Simulation summary

Calculations on magnesium tetraboride in Pnma ((001) in-plane biaxial strain of +3.6%, no out-of-plane cell relaxation) with DFT (PBEsol) (remark: doubtful: the gap is so narrow that the bands may be inverted) yield a CBM effective mass of 0.44 m₀. With DFT (PBEsol), we obtain for In2Hf2O7 in C2/m a V/N of 14.9 Å3/atom. Calculations on ytterbium diiodide in Pnnm with EV93 yield an absorption edge at α = 10 μm⁻¹ of 5.052 eV, a R(589 nm) of 11.29 %, a RI at 589 nm of 2.012, an optical extinction coefficient at a wavelength of 589 nm of 0.000, a RI at 193 nm of 2.389 and an optical extinction coefficient at a wavelength of 193 nm of 1.609. With HSE06 hybrid DFT, we obtain for LiBSe2 in I-42d a cell length a of 5.649 Å, a c-axis lattice parameter of 8.806 Å, a mass density of 4.153 g/cc, an average nearest-neighbor distance of 2.184 Å, a shortest Li nearest-neighbour distance of 2.532 Å and a largest Li–ligand distance in the first coordination shell of 2.532 Å.